Simulation summary

* CoSi2 [Fm-3m], off-stoichiometric, +0.2 at.% Co: r2SCAN + transition-state theory with r2SCAN vibrations (remark: this method missed its lab check on diffusion in compounds; the vibrations may not be converged with the k-points; a lower path may exist) log10 of the net-transport (not tracer) diffusivity of whole formula units in cm²/s at 100 °C -54.8, log10 of the net-transport (not tracer) diffusivity of whole formula units in cm²/s at 300 °C -35.9, log10 of the net-transport (not tracer) diffusivity of whole formula units in cm²/s at 400 °C -30.6, prefactor of the net-transport (not tracer) diffusivity of whole formula units 0.3 cm²/s